compound; space group; case; theory; remark; result
Ta₄Nb₂N₃; Cm, monoclinic; +2% (001) biaxial strain; PET-OMat-S (machine-learned potential); -; "strain-induced change in total energy 11.86 meV/atom; average in-plane stress (σxx + σyy)/2 (tensile > 0) 6.948 GPa"
WC-type TaN; -; -; r2SCAN meta-GGA; without LO-TO splitting; highest phonon wavenumber at q = 0 (without LO–TO splitting) 548 1/cm
Ge₃C; P-3m1, trigonal; -; DFT (PBEsol); without LO-TO splitting; highest phonon wavenumber at q = 0 (without LO–TO splitting) 900 1/cm
Cs₂HgInBr₆; P4/mmm, tetragonal; with the lattice vectors of Cs₂AuInBr₆; DFT (PBEsol); -; "average distance from each atom to its closest neighbor 2.918 Å; mean distance d_avg of the 6 nearest atoms from the Hg site 2.768 Å"